Calculated properties

magnesium at the Σ5 [001](210) symmetrical tilt grain boundary in fcc iridium, substitutional (Ir replaced), solute loading 3.03 atoms per nm² | LAK + Landauer transport (remark: the same calculation in r2SCAN missed its lab check on pure metals' clean boundaries; may not be converged) | solute-induced increase in specific grain boundary resistance: 0.208 fΩ m² | specific resistance (resistance × area): 0.693 fΩ m² | average reflection probability R: 58.3 % | G/A (Landauer): 0.8418 ×10¹⁵ S/m²
bcc Mo Σ33 (33.6°) asymmetric grain boundary (-2 -13 5)/(-3 -3 2) with an O interstitial, position 57 in the MLIP stability order of 90 sites (most stable = 1), coverage of 0.72 solute atoms per nm² | PBEsol + Landauer transport (remark: the same calculation in r2SCAN missed its lab check on pure metals' clean boundaries) | solute-induced increase in specific grain boundary resistance: 0.058 fΩ m² | specific resistance (resistance × area): 0.871 fΩ m² | mean electron reflectivity seen from the (-2 -13 5) grain: 52.6 % | mean electron reflectivity seen from the (-3 -3 2) grain: 51.8 % | G/A (Landauer): 0.5994 ×10¹⁵ S/m²
Mg at the grain boundary of a Σ3 (112)[1-10] symmetric tilt bicrystal of fcc Cu, substitutional (Cu replaced), solute loading 3.19 atoms per nm² | r²SCAN + Landauer transport (remark: this method missed its lab check on pure metals' clean boundaries; may not be converged) | solute-induced increase in specific grain boundary resistance: 0.047 fΩ m² | specific resistance (resistance × area): 0.152 fΩ m² | average reflection probability R: 14.6 % | G/A (Landauer): 0.9625 ×10¹⁵ S/m²
B occupying an interstitial site at the (101) twin boundary of C54-structured TiSi2, 2.49 solute atoms per nm², with a the shortest axis and c the longest | PBEsol + Landauer transport (remark: the same calculation in r2SCAN missed its lab check on pure metals' clean boundaries; the solute hardly binds there; the solute's site lies off the boundary plane; may not be converged) | solute-induced increase in specific grain boundary resistance: 0.657 fΩ m² | specific resistance (resistance × area): 1.63 fΩ m² | average reflection probability R: 51.1 % | G/A (Landauer): 0.3143 ×10¹⁵ S/m²
interstitial C at the asymmetric 22° grain boundary (10 -9 -1 7)/(5 -11 6 7) in hcp Ru, site ranked 20 of 101 from the most stable by a learned potential, 0.84 solute atoms per nm² | r²SCAN + Landauer transport (remark: this method missed its lab check on pure metals' clean boundaries) | solute-induced increase in specific grain boundary resistance: 0.003 fΩ m² | specific resistance (resistance × area): 0.665 fΩ m² | mean electron reflectivity seen from the (10 -9 -1 7) grain: 50.8 % | mean electron reflectivity seen from the (5 -11 6 7) grain: 52.0 % | G/A (Landauer): 0.7726 ×10¹⁵ S/m²
Σ9 (221) symmetric tilt grain boundary about the [1-10] axis in CsCl-type RuAl with Cl in place of Al, boundary loaded with 1.25 solute atoms per nm² | PBEsol + Landauer transport (remark: the same calculation in r2SCAN missed its lab check on pure metals' clean boundaries; may not be converged) | solute-induced increase in specific grain boundary resistance: 0.219 fΩ m² | specific resistance (resistance × area): 1.04 fΩ m² | average reflection probability R: 58.8 % | G/A (Landauer): 0.5670 ×10¹⁵ S/m²
interstitial O at the asymmetric 52.2° grain boundary (3 -4 0)/(2 -11 10) (Σ75) in CsCl-type NiAl, site ranked 1 of 141 from the most stable by a learned potential, 0.81 solute atoms per nm² | PBEsol + Landauer transport (remark: the same calculation in r2SCAN missed its lab check on pure metals' clean boundaries; may depend on the cell's size; may not be converged) | solute-induced increase in specific grain boundary resistance: 0.038 fΩ m² | specific resistance (resistance × area): 0.726 fΩ m² | mean electron reflectivity seen from the (3 -4 0) grain: 42.7 % | mean electron reflectivity seen from the (2 -11 10) grain: 43.1 % | G/A (Landauer): 0.5905 ×10¹⁵ S/m²
interstitial C solute at the asymmetric 52.2° Σ75 (3 -4 0)/(2 -11 10) boundary in fcc Rh, position 2 in the MLIP stability order of 141 sites (most stable = 1), coverage of 0.92 solute atoms per nm² | PBEsol + Landauer transport (remark: the same calculation in r2SCAN missed its lab check on pure metals' clean boundaries) | solute-induced increase in specific grain boundary resistance: 0.019 fΩ m² | specific resistance (resistance × area): 0.442 fΩ m² | mean electron reflectivity seen from the (3 -4 0) grain: 50.8 % | mean electron reflectivity seen from the (2 -11 10) grain: 50.3 % | G/A (Landauer): 1.144 ×10¹⁵ S/m²